1. 2×1 reconstruction of Si(100) saturated with one Cl per dimer atom, compared against amorphous HfO₂ carrying 6.7 OH per nm², initial uptake of MoO2Cl2 after the inhibitor butanethiol (100 Pa; a full layer wherever it stays), precursor partial pressure 10 Pa: transition-state theory on r2SCAN+rVV10 (no better than guessing on published processes) (remark: this method missed its lab check on sticking probabilities; first steps on ideal surfaces, not a film's selectivity; one patch of a glass that a learned potential made; the limits are for a further step that takes 1 s or no time; this approach missed its lab check on selectivity) lower limit of log10 of the uptake rate on Cl-terminated Si over that on HfO2 (250 °C) -14.1, upper limit of log10 of the uptake rate on Cl-terminated Si over that on HfO2 (250 °C) -4.0